Computed values

isolated slab with 5 metal-atom layers built from bulk ferroelectric Pca21 HfO₂ in the (111) orientation, polar axis [001], coverage of 1 H₂O per 45 Å² on each face, with 1 H⁺ per 45 Å² shifted from the positive face to the negative face
functional: r2SCAN on r2SCAN+rVV10 geometries
remark: not checked against measurements
surface energy (mean of both faces, relative to the crystal and free H2O at 0 K): 0.8 J/m2
energy relative to the bulk monoclinic (P21/c) phase and free H2O at 0 K: 291.1 meV per cation
energy of the crystal that it was cut from relative to the bulk monoclinic (P21/c) phase: 61.7 meV per cation
energy change from the bare film (per cell, taking up H2O, negative if favorable): -3.831 eV

isolated slab with 5 metal-atom layers built from bulk P21/c Hf₀.₅Zr₀.₅O₂ in the (-111) orientation, Hf and Zr ordered in alternating planes, 2 × (O → NH) per face per 44 Å² surface cell
functional: r2SCAN+rVV10
remark: not checked against measurements
surface energy (mean of both faces, relative to the crystal and free NH3 and H2O at 0 K): 2.1 J/m2
energy relative to the bulk monoclinic (P21/c) phase and free NH3 and H2O at 0 K: 588.8 meV per cation
energy change from the bare film (per O replaced by NH, taking up NH3 and giving off H2O, negative if favorable): 0.983 eV

isolated slab with 5 metal-atom layers built from bulk P21/c ZrO₂ in the (111) orientation, after adsorption of 3 H₂O per 49 Å² on each of the two surfaces
functional: r2SCAN on r2SCAN+rVV10 geometries
remark: the same calculation in r2SCAN+rVV10 missed its lab check
surface energy (mean of both faces, relative to the crystal and free H2O at 0 K): 0.0 J/m2
energy change from the bare film (per H2O taken up, negative if favorable): -1.345 eV

TiAl₃(213) (I4/mmm, No. 139), outer planes as cut: Al/Al/Ti/Al at depths of 0.0/0.4/0.7/1.1 Å, axes: 3.8 × 3.8 × 8.6 Å
functional: RPBE//rev-vdW-DF2
remark: not checked against measurements
surface energy (at mid-range chemical potentials): 1.5 J/m2